With PBEsol ΔSCF on r²SCAN+rVV10 geometries, we obtain for a surface Ru atom (bonded to H and 9 Ru, and to Si of the adsorbate; 0.1 Å above the adsorbate-free surface's top heavy atom) beside reacted SiHCl3 (split into Cl2Si (on Ru), H (on Ru) and Cl (on Ru)) on bare Ru(0001) (coverage 0.99 per nm²) (remark: its lab check passed, but had no case like this; other products may be lower) a Ru 3d5/2 core-level binding energy relative to E_F (calibrated against one experimental peak) of 279.64 eV and a Ru 3d5/2 binding energy shift relative to the substrate peak of -0.36 eV.